Computed values

At the r2SCAN+rVV10 level, W2B3 (Cmcm) shows a volume per atom of 9.3 Å³ per atom.